First-principles data

## NiYSi2 in Cmcm, No. 63
r2SCAN results
cell volume per atom: 16.1 Å3/atom